Computed values

Compound	Case	Theory	Remark	Difference in gas-referenced transition-state energy between the covered and clean surfaces (covered − clean) [eV]
the reaction CH3OH* → CH3* + OH* on Ru(0001) precovered with 1.9 (MeCp) per nm²	1.59 nm² cell	rev-vdW-DF2	this method missed its lab check on clean surfaces' barriers; the clean surface's cell may differ in width	-0.07